Simulation summary

Task: estimate the DFT-LDA result for Ca2GeO4 [Ama2] (remark: doubtful: it includes the strain energy of another functional's geometry).
Answer: ΔEf -2.88 eV/atom

Q: What does GGA-PBEsol give for Sn3Ge3S2Te4 [Pm]?
A: The ΔEf is -0.20 eV/atom.

Task: estimate the GGA-PBEsol result for ScAl2BP4 [Imm2].
Answer: ΔEf -0.21 eV/atom

Task: estimate the GGA-PBEsol result for Na3ScF6 [Fm-3m].
Answer: ΔEf -3.15 eV/atom

Task: estimate the WC result for BaSn2Te3 [P-3m1] (P-3m1 order with 17% unlike pairs) (remark: doubtful: it includes the strain energy of another functional's geometry).
Answer: ΔEf -0.74 eV/atom

Task: estimate the vdW-DF-C09 result for ordered CBr0.5I0.5 [C2/c] (remark: doubtful: it includes the strain energy of another functional's geometry).
Answer: ΔEf 0.07 eV/atom

Task: estimate the MACE-MPA-0 (machine-learned potential) result for α-cristobalite GeO2.
Answer: ΔEf -1.79 eV/atom
Measurements on GeO2 (phase not stated) find a formation enthalpy of -131.7 kcal/mol (298 K).

Q: What does GGA-PBEsol give for LaLuO3 [R-3c]?
A: The ΔEf is -3.53 eV/atom.

Task: estimate the r2SCAN meta-GGA result for Sr6ZnIn [Cmmm].
Answer: ΔEf -0.19 eV/atom

Q: What does SevenNet-l3i5 (machine-learned potential) give for VPb2 [Fddd]?
A: The ΔEf is 0.28 eV/atom.

Task: estimate the GGA-PBEsol result for NiAg4Al5 [P3m1].
Answer: ΔEf -0.12 eV/atom

Q: What does RPA@r²SCAN give for BaZn2O3 [Immm]?
A: The ΔEf is -2.11 eV/atom.